{"formula": "diamond-cubic Ge", "sg": "Fd-3m", "case": "Ag on Ge's site, in its lowest form at each charge", "xc": "HSE06", "remark": "the spin is unsure; a charge isn't stable at this strain", "transition level above the valence band top at a hydrostatic volume change of -1.5% (+1/0) [eV]": -0.015, "transition level above the valence band top at a hydrostatic volume change of +1.5% (+1/0) [eV]": -0.031, "transition level above the valence band top at -2% biaxial strain in the (001) plane in the most favourable orientation (+1/0) [eV]": 0.212, "transition level above the valence band top at +2% biaxial strain in the (001) plane in the most favourable orientation (+1/0) [eV]": -0.076, "transition level above the valence band top at -1% strain under uniaxial stress along [110] in the most favourable orientation (+1/0) [eV]": -0.015, "transition level above the valence band top at +1% strain under uniaxial stress along [110] in the most favourable orientation (+1/0) [eV]": -0.015}
{"formula": "beta-trisilicon tetranitride", "case": "vacancy–Hf complex (VN–HfSi), lowest formation energy configuration for each q", "xc": "HSE06", "remark": "the supercell may bias an open shell's anisotropy; not checked against measurements", "transition level above the valence band top at a hydrostatic volume change of -1.5% (+1/0) [eV]": 2.191, "transition level above the valence band top at a hydrostatic volume change of +1.5% (+1/0) [eV]": 2.120, "transition level above the valence band top at -2% biaxial strain in the (001) plane (+1/0) [eV]": 2.261, "transition level above the valence band top at +2% biaxial strain in the (001) plane (+1/0) [eV]": 2.059, "transition level above the valence band top at -1% strain under uniaxial stress along [100] in the most favourable orientation (+1/0) [eV]": 2.225, "transition level above the valence band top at +1% strain under uniaxial stress along [100] in the most favourable orientation (+1/0) [eV]": 2.201}